Calculated properties

r2SCAN run on Y2S2Se (Immm), substitutional Cl on the S site (Cl_S), 1 out of 14 finished: substitution energy E_sub = 0.52 eV
r²SCAN+SOC run on LaPdGa intermetallic (P-6m2), substitutional Hg on the Ga site (Hg_Ga), 1 out of 12 (remark: doubtful: it includes the strain energy of another functional's geometry) finished: substitution energy E_sub = 0.26 eV
LDA run on Ca2CuGa3Al4 intermetallic (C222), substitutional In on the Ga site (In_Ga) (5-fold site), 1 out of 9 (remark: doubtful: it includes the strain energy of another functional's geometry) finished: substitution energy E_sub = 0.56 eV
PBEsol run on barium tantalum ruthenium oxide Ba2TaRuO6 (Cmmm), substitutional Cl on the O site (Cl_O) (next to 2 Ru), 1 out of 18 (remark: doubtful: it relaxed to a cell whose proportions differ from the given one's by over 8%) finished: substitution energy E_sub = 2.25 eV
r2SCAN run on Al3GaSb3As (R3m), substitutional Sn on the Ga site (Sn_Ga), 1 out of 4 finished: substitution energy E_sub = 1.18 eV
PET-OMat-S (machine-learned potential) run on Cd5Hg3Se4Te4 (Pm), Cl substituting for Te (site 1 of 4), 1 in 8 finished: substitution energy E_sub = -0.77 eV
PBEsol run on vanadium tungsten molybdenum silicide V2WMoSi8 (P2/m), substitutional Bi on the Si site (Bi_Si) (next to 1 Mo, 5 Si, 2 V and 2 W), 1 out of 16 finished: substitution energy E_sub = 3.36 eV
HSE06 run on monoclinic ZrO2, substitutional Mn on the Zr site (Mn_Zr), 1 out of 8 finished: substitution energy E_sub = 6.98 eV